{"compound": "cubic RuTi", "space_group": "Pm-3m", "system": "vacancy-assisted Nb migration, replacing titanium, with a titanium-site vacancy as its partner", "method": "RPBE on r2SCAN geometries", "remark": "not checked against measurements", "binding energy of the solute–vacancy pair (positive values mean binding) [eV]": 0.17}